Calculated properties

r2SCAN+rVV10 run on clean Si(111)-2×2 with adatoms, gain peak (mostly the symmetric Sn-H stretch of SnH3 bonded to Si) in the infrared difference spectrum (after less before, reacting groups only, field normal to the surface, 20 cm-1 line width) of the step SnH4(g) → SnH3* + H* (at an adatom and the nearest rest atom (bare Si and bare Si)), 1.5 nm² cell (remark: the product may have lower forms) finished: harmonic wavenumber = 1893 cm-1
transition-state theory on RPBE//r2SCAN+rVV10 run on otherwise hydrogen-terminated silicon (001)-2×1 surface in which the first atom shares its dimer with one gallium atom, reaction Cl* + H* → HCl(g) (recombinative desorption) at neighbouring atoms of two dimers in one row (Si-Cl and Si-H), no H on Ga, 2.36 nm² surface cell (remark: r2SCAN+rVV10 missed its lab check on barriers; a lower path may exist; the products lie above the transition state) finished: log10 of the rate constant of crossing the barrier in s⁻¹ (400 °C) = -5.8, log10 of the rate constant of crossing the barrier in s⁻¹ (600 °C) = -1.3, log10 of the rate constant of crossing the barrier in s⁻¹ (800 °C) = 1.5, log10 of the rate constant of crossing the barrier in s⁻¹ (1000 °C) = 3.5
r2SCAN ΔSCF on r2SCAN+rVV10 geometries run on hydroxylated α-Al₂O₃ (0001) facet with bridge-bonded OH at a surface concentration of 15.3/nm², Cl atom (no bond to the surface; accepting 3 H bonds from O) of reacted HCl (split into Cl (with no bond to the surface) and H (on O)), coverage = 0.73/nm2 (remark: not checked against measurements; other products may be lower) finished: core-level Cl 2p3/2 binding-energy shift (relative to Cl bonded to H in gaseous HCl) = -5.55 eV, initial-state part of the Cl 2p3/2 shift (relative to Cl bonded to H in gaseous HCl) = -3.45 eV, final-state (screening) part of the Cl 2p3/2 shift (relative to Cl bonded to H in gaseous HCl) = -2.10 eV
r2SCAN run on amorphous oxide with a metal composition of In:Ga:Zn = 1:2:1, Ga atom (bonded to 5 O; 3.82 Å from the defect) at interstitial H (charge -1; as H on metal; nearest metals Zn at 1.6 Å, In at 2.2 Å, Ga at 2.2 Å, Ga at 3.3 Å and Zn at 3.6 Å) (remark: such values missed their lab check; a learned potential made the glass; usually not the lowest form at this charge; includes a lasting rearrangement of the glass; the sign means little, as η is near 1) finished: quadrupole coupling C_Q of ⁷¹Ga = -21.2 MHz, field-gradient asymmetry η = 0.97
PBEsol + defect scattering theory run on CoSi₂ in Fm-3m, no. 225, Mn_Co center (remark: not checked against measurements; the functionals differ widely) finished: residual resistivity in the dilute limit = 5.82 μΩ cm per at.%
PBEsol + non-self-consistent spin-orbit coupling on rescaled r2SCAN geometries run on NbSi2 in P6222, free-standing 0.48 nm diameter [2-1-10] nanowire, 6 atoms per repeat, as Nb2Si4, 300 K, current along the wire (remark: not checked against measurements; partly reconstructed from the ideal cut; gapped, so only thermal carriers conduct and the value is very unsure) finished: ballistic conductance = 0.212 G₀, ballistic conductance per cross-sectional area = 0.0906 ×10¹⁵ S/m², ratio to the bulk's ballistic conductance per area = 0.251, ratio to the bulk's conductivity (at the same constant relaxation time) = 0.178
r2SCAN ΔSCF run on 4H-SiC, 4H polytype, atom: Si with 4 C at 1.88 to 1.89 Å (remark: such values missed their lab check) finished: core-level Si 2p binding-energy shift (relative to the mean over Si's sites in the perfect crystal) = -0.02 eV
PBEsol on rescaled r2SCAN geometries run on VN in P-6m2, interstitial H, most stable site, H next to 3 V and 6 N, H taken from H2 gas (remark: not checked against measurements) finished: solution energy (without zero-point energy) = 0.81 eV, solution energy (with zero-point energy from r2SCAN) = 0.98 eV